Computed values

| crystal | symmetry | theory | stabilization energy of the most stable spin configuration found, collinear or not, relative to the trial's own configuration [meV per magnetic atom] | energy lowering due to spin noncollinearity with the structure frozen [meV per magnetic atom] | energy gain of noncollinear order over the lowest collinear state [meV per magnetic atom] | energy gain of noncoplanar order over the lowest coplanar or collinear state [meV per magnetic atom] | stabilization energy of the lowest collinear or noncollinear state relative to the ferromagnet [meV per magnetic atom] | magnetisation μ₀M with spins free to rotate [T] |
|---|---|---|---|---|---|---|---|---|
| NaLiFe2Si4O12 | C2 | r²SCAN+U | 0.0 | 0.0 | 0.0 | 0.0 | 7 | 0.00 |